According to DFT-PBEsol, K2GeBr4 in C2/m (+0.5% biaxial strain in the (001) plane) has an elastic strain energy of 0.140 meV atom⁻¹ and a half-trace of the in-plane stress tensor (compression negative) of 0.143 GPa.
At the DFT-PBEsol level, CsZnBiF6 in P312 ((10-10) plane strained biaxially by -1%) shows an elastic strain energy of 0.345 meV atom⁻¹ and a half-trace of the in-plane stress tensor (compression negative) of -0.269 GPa.
At the DFT (LDA) level, 2H-WS2 (+1.5% biaxial strain parallel to (0001), zero out-of-plane strain) shows an elastic strain energy of 7.480 meV atom⁻¹ and a half-trace of the in-plane stress tensor (compression negative) of 4.516 GPa.
At the BLYP level, YAlF6 in Fm-3m (+3% biaxial strain parallel to (001), zero out-of-plane strain) shows an elastic strain energy of 20.34 meV atom⁻¹ and a half-trace of the in-plane stress tensor (compression negative) of 6.102 GPa.
According to r²SCAN+D3(BJ), stibnite Sb2S3 in Pnma ((001) plane strained biaxially by +4.5%) has an elastic strain energy of 18.52 meV atom⁻¹ and a half-trace of the in-plane stress tensor (compression negative) of 2.494 GPa.
At the GFN1-xTB (tight binding) level, Be3HgTe4 in P-43m ((110) plane strained biaxially by +3%) shows an elastic strain energy of 20.71 meV atom⁻¹ and a half-trace of the in-plane stress tensor (compression negative) of 4.492 GPa.
At the rev-vdW-DF2 level, half-Heusler ScRhTe ((001) plane strained biaxially by +1.5%) shows an elastic strain energy of 4.883 meV atom⁻¹ and a half-trace of the in-plane stress tensor (compression negative) of 2.448 GPa.
According to GFN1-xTB (tight binding), Si in Ia-3 (under uniaxial strain of +2.4% in the [111] direction) has an elastic strain energy of 3.548 meV atom⁻¹ and a uniaxial stress σ (positive in tension) of 2.354 GPa.
According to MACE-MPA-0 (machine-learned potential), ZnGaAlS2O2 in C2 ((001) plane strained biaxially by +1%) has an elastic strain energy of 1.541 meV atom⁻¹ and a half-trace of the in-plane stress tensor (compression negative) of 1.431 GPa.
At the r²SCAN+D3(BJ) level, Ga2PbBr6 in R3 ((0001) plane strained biaxially by -3%) shows an elastic strain energy of 5.540 meV atom⁻¹ and a half-trace of the in-plane stress tensor (compression negative) of -0.978 GPa.
According to rigid-ion Morse (force field), Sc2SiGeO7 in Cm ((001) plane strained biaxially by -2.25%) has an elastic strain energy of 8.400 meV atom⁻¹ and a half-trace of the in-plane stress tensor (compression negative) of -5.096 GPa.
At the DFT-r2SCAN level, K2BaSrI6 in R3 ((0001) plane strained biaxially by -1.5%) shows an elastic strain energy of 1.104 meV atom⁻¹ and a half-trace of the in-plane stress tensor (compression negative) of -0.233 GPa.
At the DFT-PBEsol level, KZrF5 in Immm (-1.5% biaxial strain parallel to (001), zero out-of-plane strain) shows an elastic strain energy of 3.160 meV atom⁻¹ and a half-trace of the in-plane stress tensor (compression negative) of -1.754 GPa.
At the PET-MAD-S 1.6 (machine-learned potential) level, Pt (under uniaxial strain of +2% in the [111] direction) shows an elastic strain energy of 2.029 meV atom⁻¹ and a uniaxial stress σ (positive in tension) of 2.167 GPa.
According to SevenNet-l3i5 (machine-learned potential), R-Nb2O5 (shear strain of +5.4% between the [010] and [001] directions) has an elastic strain energy of 5.780 meV atom⁻¹ and a tangential stress of 2.337 GPa.
According to EAM (force field), Ni5Al3 in Cmmm (+3% biaxial strain in the (010) plane, other dimensions held) has an elastic strain energy of 25.53 meV atom⁻¹ and a half-trace of the in-plane stress tensor (compression negative) of 11.34 GPa.